Calculated properties

compound & space group & case & theory & vacuum work function [eV] \\
\hline
tetragonal VAu$_3$ (101) surface & P4/nmm & 9.1 Å film & r²SCAN & 4.8 \\